r2SCAN-D4/SMD//B3LYP-D4 predicts that the SiF3-NHSiH3 + H3PO4 reaction in water (Si–N bond breaking, silicon nitride cluster model) (plus 4 explicit H2O, etchant conc. 1 M, proceeding associatively) (remark: this method missed its lab check) has a Gibbs energy of the first transition state relative to the separated reactants (Si-O forms, 25 °C) of 17.8 kJ/mol, a Gibbs energy of the first intermediate relative to the separated reactants (adduct, 25 °C) of -6.1 kJ/mol, a Gibbs energy of the second transition state relative to the separated reactants (H transfer, 25 °C) of 7.4 kJ/mol, a Gibbs energy of the second intermediate relative to the separated reactants (adduct, 25 °C) of -10.7 kJ/mol, a Gibbs energy of the third transition state relative to the separated reactants (Si-O forms, 25 °C) of 7.6 kJ/mol and a Gibbs energy of the third intermediate relative to the separated reactants (adduct, 25 °C) of -39.9 kJ/mol.

ωB97X-D3(BJ) predicts that gaseous NbCl5(NHMe2)⁺ (doublet, in loosely held pieces, cation of: pentachloro(dimethylamine)niobium) has a shortest Nb-Cl distance of 2.220 Å and a Nb-N distance of 4.613 Å.

r2SCAN+rVV10 on rev-vdW-DF2 geometries predicts that an ordered monolayer of the phosphonic acid C6H2F5O3P (R-PO(OH)2 → RPO3H* + ½ H2, R = pentafluorophenyl) on clean platinum (111) surface (packing density 4.28 molecules/nm², 2 per supercell) (remark: this kind of calculation missed its lab check; such changes were mostly too negative) has a change in work function on coating of -0.44 eV.

r2SCAN+rVV10 predicts that (Mg, Zr) co-doped layered hexagonal GaN with 16.7% Mg and 16.7% Zr on the cation sites, layers held flat (on a wurtzite-phase (0001) template at +2% epitaxial strain, single quasirandom Ga32Mg8Zr8N48 supercell) has a mean Bader charge of Ga of 1.68 e, a mean Bader charge of Mg of 1.70 e, a mean Bader charge of Zr of 2.31 e and a mean Bader charge of N of -1.79 e.

ωB97X-D3(BJ) gives the gas-phase insertion WH2Cp2 + SiHCl → WH(SiH2Cl)Cp2 a reaction entropy at 298 K and 1 bar of -176.6 J/(mol K) and a zero-point contribution to the reaction enthalpy of 12.3 kJ/mol.

r2SCAN-D4/SMD//B3LYP-D4 predicts that the aqueous-phase reaction of HF plus H3O⁺ with the titanium silicate model cluster TiF3–OSi(OH)3 that breaks the Ti–O bond (explicit solvation by 3 extra waters, 1 molar etchant in preassociated form, bond from metal to entering group formed first) (remark: this method missed its lab check; includes the metal's uptake of water; the metal may hold too few waters; forms with a further bridge, which can be much lower, were left out) has a Gibbs energy of the product complex relative to the separated reactants (25 °C) of -34.5 kJ/mol.

optB88-vdW on rev-vdW-DF2 geometries gives an ordered monolayer of the carboxylic acid C13H26O2 (R-COOH → RCOO* + H*, R = dodecyl, H* on a surface anion) on bare RuO2(110) (remark: this kind of calculation missed its lab check; r2SCAN+rVV10's magnetism here may be an artefact; at one density or more, not every molecule is bonded to the surface; at one density or more, protons moved, so the layer isn't quite the equation's product; at one density or more, without spin, though the layer may be magnetic) a packing density with the lowest energy per molecule (out of 2.55, 3.4 and 5.1) of 2.55 molecules/nm².

PBEsol ΔSCF on HSE06 geometries predicts that a Si atom (bonded to 3 N at 1.76 to 1.85 Å and 1 Si at 2.58 Å; 1.7 Å from the defect's centre; 4.5 Å into the amorphous Si3N4 from the interface at the Ga face (0001) of GaN) at an N vacancy (charge -1; 3.4 Å into the amorphous Si3N4 from the interface at the Ga face (0001) of GaN) in a stack of Si3N4/GaN stack with interfaces on the polar GaN faces (remark: atoms' shifts narrowly missed their lab check; one small model of the interface; the frozen core made Si's shifts 12% too large in test molecules) has a core-level Si 2p binding-energy shift (relative to the mean line inside the amorphous Si3N4 without the defect) of -1.71 eV, an initial-state part of the Si 2p shift (relative to the mean line inside the amorphous Si3N4 without the defect) of -1.18 eV and a final-state (screening) part of the Si 2p shift (relative to the mean line inside the amorphous Si3N4 without the defect) of -0.53 eV.

transition-state theory on r2SCAN+rVV10 with PBEsol's prefactor predicts that a single Zn atom adsorbed at the B step edge (triangular microfacet) of Hf(0001) (remark: this method missed its lab check on barriers; the slab's magnetism may be an artefact) has a rate per path of hopping on the terrace (25 °C) of 5.3e+08 s⁻¹, a rate per path of hopping on the terrace (100 °C) of 2.9e+09 s⁻¹, a rate per path of hopping on the terrace (250 °C) of 2e+10 s⁻¹ and a rate per path of hopping on the terrace (400 °C) of 5.7e+10 s⁻¹.

GGA-PBEsol predicts that Hf0.5Zr0.5O2:Be (Pca2₁, 3.12% cation-site substitution, 1.56% of O sites vacant for charge balance) ((111) film with εxx = εyy = -2% in the film plane, one Zr16Hf15BeO63 SQS supercell, homogeneous reversal, former spacer layers carrying the polarization afterwards and former polar layers acting as spacers) (remark: not checked against measurements) has a switching barrier of 37.0 meV per formula unit, an energy of the reversed state relative to the start, with the dopants left in place of 15.8 meV per formula unit and a spontaneous polarization (half the charge switched along c) of 52.1 μC/cm².

GGA-PBEsol gives Zr at the Σ19 (331)[1-10] symmetric tilt grain boundary in fcc Cu (one solute atom per 1.11 nm²) (remark: only its sign in r2SCAN was checked against measurements) a Rice-Wang change in the work of separation per solute atom (negative if embrittling) (solute left where the cleavage finds it) of 0.59 eV.

r2SCAN+rVV10 gives the band of the umbrella of CH3 bonded to N (4 modes per cell) at the reacting site after the step Si-H* + HfCp(NMe2)3 → Si-Hf(C5H5)(NMe2)2* + HNMe2 on Si(100)-(2×1)-H phase with all dimers doubly occupied as H–Si–Si–H (simulation cell of 1.2 nm²) (remark: not checked against measurements; the product may have lower forms) an infrared intensity (per cell, field normal to the surface) of 1.7 km/mol.